Calculated properties

Calculations on CuCl(110) on a LaCrO₃(001) substrate with r2SCAN+rVV10 with HSE06 band edges yield a valence-band offset (film minus the substrate) of 0.840 eV and a conduction-band offset (film minus the substrate) of -1.20 eV. With r2SCAN+rVV10, we obtain for SnO2-terminated cubic perovskite-structured BaSnO₃(001) covered by Bi(0001) (remark: this method failed a lab check: a work of adhesion's change between two substrates) a separation work of 0.740 J m-2 and a wetting angle θ of 0 °.